Calculated properties

Task: estimate the HSE06 on r²SCAN geometries result for an O atom (bonded to 1 In, 1 Ga and 1 Zn; 3.09 Å from the defect) at interstitial H (charge -1; as a hydroxyl; nearest metals Zn at 2.4 Å, In at 2.7 Å, Ga at 3.0 Å, Zn at 3.4 Å and Zn at 4.0 Å) in low-density a-InGaZnO4 (ρ = 4.75 g/cm³) (remark: such values missed their lab check; a learned potential made the glass; metals trap two of the electrons, and in HSE06 such forms are almost never as stable as charge +1; includes a lasting rearrangement of the glass; the sign means little, as η is near 1).
Answer: C_Q (e²qQ/h) of ¹⁷O 5.73 MHz